- BaCa2P2 (P-3m1, No. 164), (10-11) slab, 3.6 Å slab: HISS calculated smallest direct gap 2.266 eV
- orthorhombic gersdorffite (nickel arsenide sulfide): PBEsol+DMFT largest lasting moment of a d shell in the paramagnet 0.149 μB, largest instantaneous moment of a d shell 1.061 μB, mass enhancement of the quasiparticles 1.278
- Mg4AgGa5 (P4/mmm, No. 123), (101) slab, 8.9 Å slab: r²SCAN+SOC (remark: doubtful: it includes the strain energy of another functional's geometry) surface energy 0.82 J/m2
- FeHgO (C2/m, No. 12): DFT (PBEsol) formation energy -0.48 eV/atom